When a Sn atom (bonded to 4 N) of intact adsorbed Sn(NMe2)4 on F-terminated α-cristobalite SiO2(101) (4.9 F/nm²) (surface coverage 0.61 nm⁻²) is calculated with PBEsol ΔSCF on r2SCAN+rVV10 geometries (remark: not checked against measurements), the core-level Sn 3d5/2 binding-energy shift (relative to Sn bonded to 4 N in gaseous Sn(NMe2)4) is 1.14 eV.
When a Sn atom (in C2H7OSn; bonded to O and 2 C, and to O of the surface) of the adsorbed product of the step O-SnMe3* + H2O → O-SnMe2(OH)* + CH4 (earlier: SnMe4 binds at O-H and loses Me as CH4) on amorphous InGaZnO4 with 6.9 OH per nm² (coverage 0.86 per nm²) is calculated with PBEsol ΔSCF on r2SCAN+rVV10 geometries (remark: not checked against measurements; one small patch, and a learned potential made the glass; the surface is metastable, as it has a lower form; the product may have lower forms), the core-level Sn 3d5/2 binding-energy shift (relative to Sn bonded to 4 C in gaseous SnMe4) is 0.41 eV.